CdSbI [No. 11], sheet, 1-layer slab; HSE06+D3(BJ); CBM depth below vacuum: 4.6 eV
HfSnO4 [No. 13], (010) face, 11.5 Å thick film; mTASK; CBM depth below vacuum: 2.3 eV
Ag2HgI4 [I-42m], (101) surface, 5.7 Å film; HSE12s; CBM depth below vacuum: 3.7 eV
Pd2SeS3 [No. 4], (100) face, 11.5 Å thick film; r2SCAN; CBM depth below vacuum: 4.7 eV
Ca2CdI6 [P-31m], sheet, 1 layer; rVV10; CBM depth below vacuum: 4.0 eV
InGa3Se4, sheet; PBEsol (remark: doubtful); CBM depth below vacuum: 4.1 eV
AlB2N3 [No. 193], sheet, 2-layer-thick film; N12; CBM depth below vacuum: 1.6 eV
FrRuF6 [No. 166], (11-20) face, 12.2 Å thick film; HSE06; CBM depth below vacuum: 5.8 eV
PbZnO2 [No. 99], sheet, 2-layer-thick film; r2SCAN (remark: doubtful); CBM depth below vacuum: 4.0 eV
Cd2SnSiP4 [I-4], (100) surface, 5.8 Å film; MS1; CBM depth below vacuum: 3.7 eV
MgBe2P2 [P-3m1], (11-20) surface, 12.7 Å film; r2SCAN; CBM depth below vacuum: 3.7 eV
BiAs3Se6 [No. 11], (010) face, 5.7 Å thick film; PBEsol; CBM depth below vacuum: 4.7 eV
Cs4RuO4 [No. 12], (010) face, 13.2 Å thick film; LDA; CBM depth below vacuum: 2.4 eV
Sc2Te3 [No. 71], (010) face, 8.7 Å thick film; HSE06; CBM depth below vacuum: 4.1 eV
SrMg2I6, sheet; HSE06; CBM depth below vacuum: 2.6 eV
Rb2MgCdF6 [Fm-3m], (110) surface, 9.0 Å film; HSE06; CBM depth below vacuum: 3.5 eV
In2Te3 [R-3c], (0001) surface, 10.0 Å film; HSE06; CBM depth below vacuum: 5.2 eV
TlHF2, (100) film, ~9 Å thick, indexed on the ordered crystal's axes, outermost F replaced by Br; sX-LDA; CBM depth below vacuum: 4.8 eV
MgZnTe2 [Pna21], (010) surface, 8.9 Å film; r2SCAN+D3(BJ)-ATM; CBM depth below vacuum: 3.0 eV
RaMg2S3 [No. 71], (010) face, 5.2 Å thick film; HISS; CBM depth below vacuum: 2.0 eV
Al2GeO5 [No. 63], (001) face, 4.7 Å thick film; PBEsol; CBM depth below vacuum: 3.3 eV
CuIrS2 [No. 12], (100) face, 11.7 Å thick film; BLYP; CBM depth below vacuum: 3.2 eV
RbAlS2 [No. 40], (110) face, 5.2 Å thick film; PBEsol; CBM depth below vacuum: 2.5 eV
BiSb3S3Te3, sheet; HSE06 (remark: doubtful); CBM depth below vacuum: 4.4 eV
MgLa2VO6 [No. 148], (11-20) face, 8.3 Å thick film; HSE06; CBM depth below vacuum: 2.9 eV
UB2O6, Zn substituting for B in a sheet, 1 in 6; r2SCAN (remark: doubtful); CBM depth below vacuum: 7.7 eV
Sr4BiBr5 [C2/m], (010) surface, 9.2 Å film; HISS+SOC; CBM depth below vacuum: 2.5 eV
BaTiO3 [No. 15], (001) face, 11.9 Å thick film; LDA; CBM depth below vacuum: 1.4 eV [measured: BaTiO3 (P4mm): electron affinity 3.82 eV]
InGa3AlP5 [No. 44], (100) face, 3.9 Å thick film; HSE06; CBM depth below vacuum: 3.5 eV
GaAl4P4As [No. 8], (010) face, 3.9 Å thick film; WC; CBM depth below vacuum: 3.6 eV
Al2PAs [No. 166], (11-20) face, 3.6 Å thick film; r2SCAN; CBM depth below vacuum: 4.3 eV
La2CrO6 [No. 15], (001) face, 16.0 Å thick film; BEEF-vdW; CBM depth below vacuum: 3.5 eV